DFT results

Fr2RbLuF6 (Fm-3m), (110) surface, 10.2 Å film / vdW-DF2 (remark: doubtful: it includes the strain energy of another functional's geometry) / surface energy per unit area 0.37 J/m^2
Sc2In3 (P4/m), (110) surface, 10.0 Å film / DFT-LDA (remark: doubtful: it includes the strain energy of another functional's geometry) / surface energy per unit area 1.45 J/m^2
(100) NbPtPd₄ surface (Cmmm), 5.9 Å thick / r²SCAN / surface energy per unit area 2.07 J/m^2
(100) In₂Sn₅ surface (Immm), 8.4 Å thick / GAM (remark: doubtful: it includes the strain energy of another functional's geometry) / surface energy per unit area 0.33 J/m^2
(101̄1) ordered YGa₁.₅Al₁.₅ surface (R3̄m), 10.4 Å thick / HSE (remark: doubtful: it includes the strain energy of another functional's geometry) / surface energy per unit area 1.05 J/m^2
Sr3Ni3Ga4 (R3m), (11-20) surface, 20.5 Å film / GGA-PBEsol / surface energy per unit area 1.10 J/m^2
(100) Pt₄CuAl₃ surface (Fmmm), 9.9 Å thick / GGA-PBEsol / surface energy per unit area 1.92 J/m^2
(010) lead hafnium oxide surface (P2₁/m), 6.9 Å thick / PET-MAD-S 1.6 (machine-learned potential) / surface energy per unit area 0.89 J/m^2
(110) MgNb₂Ir₃ surface (P4/mmm), 8.2 Å thick / HSE (remark: doubtful: it includes the strain energy of another functional's geometry) / surface energy per unit area 2.44 J/m^2
(101) MoSi2-type Ti₂Pd surface, 14.7 Å thick / mBEEF (remark: doubtful: it includes the strain energy of another functional's geometry) / surface energy per unit area 2.09 J/m^2
(101) Zr₄NiAg surface (P4/mcc), 6.2 Å thick / BEEF-vdW (remark: doubtful: it includes the strain energy of another functional's geometry) / surface energy per unit area 1.61 J/m^2
TbVO4 (I41/amd), (100) surface, 10.7 Å film / r²SCAN (remark: doubtful: it includes the strain energy of another functional's geometry) / surface energy per unit area 0.64 J/m^2
(112̄0) NiGeO₃ surface (R3̄), 7.4 Å thick / rigid-ion Morse (force field) / surface energy per unit area 1.92 J/m^2
(110) Sc₃Pd₂Zn surface (P4/mmm), 4.7 Å thick / GGA-PBEsol / surface energy per unit area 1.38 J/m^2
(001) Au₅Cu₄ surface (I4/mmm), 7.3 Å thick / EAM (force field) / surface energy per unit area 1.30 J/m^2
(010) Cu₂GeS₂Se surface (Imm2), 16.8 Å thick / r2SCAN+D3(BJ) (remark: doubtful: it includes the strain energy of another functional's geometry) / surface energy per unit area 0.59 J/m^2